formula, space group, functional, remark, excess enthalpy over a mechanical mixture of R3m ZnIn2S4 and R3m ZnIn2Se4 [meV atom⁻¹]
Zn2In4Se5S3, Pm, r2SCANh, doubtful: it includes the strain energy of another functional's geometry, 3.226